Simulation summary

Compound & Space group & Method & Calculated E_gap [eV] \\
\hline
BaCS3 & Pnma & HSE06 & 1.94 \\